[WC] Pt8PdAl2 (space group C2/m), (001) surface, 11.9 Å film: electronic DOS in a window of about ±0.2 eV centered on the Fermi energy = 0.856 states/eV per atom
[rVV10] Sb6SSe3Te5 (space group Cm): atomic volume = 31.2 Å³/atom
[DFT-r2SCAN] RaPdO3 (space group P6_3mc), copper at the palladium position, 1-in-6 replacement: net spin magnetic moment per cell = 1 μ_B, maximum atom-resolved spin moment = 0.582 μ_B
[DFT-r2SCAN] ordered YSc1.5Al0.5N3 (space group C2), neutral aluminum vacancy, cell size N_atoms = 48: mean outward relaxation of the nearest neighbours around the defect = 0.246 Å, maximum host-atom displacement = 0.294 Å
[DFT-PBEsol] CsRb2Ag3As2 (space group R-3m) (remark: doubtful): static dielectric constant ε_0 = 12.4
[PBEsol+D3(BJ)] ordered Sr0.5Ca1.5Zn (space group P4mm): electronic DOS in a window of about ±0.4 eV centered on the Fermi energy = 0.853 states/eV per atom
[DFT-HSE06] Cu2ZnO4 (space group R3m), gold at the zinc position (6-fold site), 1-in-4 replacement (remark: doubtful: this method may have relaxed the cell to another structure than the given one): electronic DOS in a window of about ±0.4 eV centered on the Fermi energy = 0.325 states/eV per atom
[DFT-PBEsol] Ni2B (space group Fm-3m): electronic DOS in a window of about ±0.2 eV centered on the Fermi energy = 0.393 states/eV per atom, mean Fermi velocity ⟨v_F⟩ = 5.314 10⁵ m/s
[HSEsol] Co2FeAl (space group Fm-3m), antimony at the iron position, 1-in-8 replacement (remark: doubtful): electronic DOS in a window of about ±0.4 eV centered on the Fermi energy = 0.335 states/eV per atom, spin polarization near the Fermi level = -14.98 %
[PBEsol+DMFT] Mg3Rh3In (space group R-3m): largest screened d-shell local moment in the paramagnetic phase = 0.027 μ_B, maximum instantaneous local moment of a d shell = 0.993 μ_B
[DFT-r2SCAN] InAl4P5 (space group I-4m2), Sn substituting for In, 1 in 5: calculated widest gap in the density of states around E_F = 1.861 eV, calculated E_LUMO − E_HOMO = 0.000 eV
[DFT-PBEsol] LaAu6 (space group C2/c): calculated band gap E_g = 0.00 eV
[DFT-HSE06] Pu2Ni2Sn(1 0 0) surface (space group P4/mbm), 10.6 Å slab (remark: not the ground state): electron work function = 2.88 eV
[HSE12s] Ti2TaNi2Al5(1 0 0) surface (space group P4/mbm), 17.2 Å slab (remark: doubtful: it includes the strain energy of another functional's geometry): surface energy γ = 1.63 J/m^2
[DFT (LDA)] ordered Al0.5Ga1.5S3 (space group Cm) (remark: doubtful): m_e* = 0.49 m₀
[HISS+SOC] PbVAsO6 (space group P312), (11-20) surface, 5.0 Å film: electron affinity χ = 4.64 eV
[PET-OMat-S (machine-learned potential)] ordered Mg0.75Hg0.25Se (space group P-43m): bulk modulus B_0 = 43 GPa
[SevenNet-0 (machine-learned potential)] Ca3HfSn2N6 (space group C2/m): G_H = 64.76 GPa, polycrystalline Young's modulus (Hill) = 166.9 GPa, largest normal-mode wavenumber at the simulation cell's Brillouin-zone center = 530.7 cm-1, alloy formation enthalpy from the R-3m parent compounds CaHfN2 and CaSnN2 = 14.18 meV atom⁻¹, polycrystalline Poisson's ratio ν (Hill average) = 0.288, longitudinal wave speed c_L in a polycrystal = 5.816 km/s
[r2SCAN-L] Mg2LaAs2, (10-11) film, about 10 Å thick (on the ordered crystal's own axes), with Bi for the outermost As: electronic DOS in a window of about ±0.2 eV centered on the Fermi energy = 0.565 states/eV per atom
[DFT-HSE06] Ir4Rh(10-11) surface (space group R-3m), 7.0 Å slab: electronic DOS in a window of about ±0.2 eV centered on the Fermi energy = 0.845 states/eV per atom
[PBEsol+DMFT] Fe4Pt3Ni5 (space group Amm2), neutral Pt vacancy (next to 6 Fe and 6 Ni), 24-atom cell: largest screened d-shell local moment in the paramagnetic phase = 2.667 μ_B, maximum instantaneous local moment of a d shell = 2.859 μ_B
[r2SCAN+SOC] Ca2Ni4InSb3 (space group C222), barium at the calcium position, 1-in-6 replacement (remark: doubtful: it includes the strain energy of another functional's geometry): substitution energy = 0.23 eV
[PET-OMat-S (machine-learned potential)] Zr2VS4Te2, bismuth at the tellurium position (next to 2 V and 1 Zr) in a sheet, 1-in-6 replacement: substitution energy = 1.06 eV
[PET-OMAD-S (machine-learned potential)] Y3Si (space group Pnma), neutral Y vacancy (14-fold site), 32-atom cell, Y-rich: defect formation energy = 2.30 eV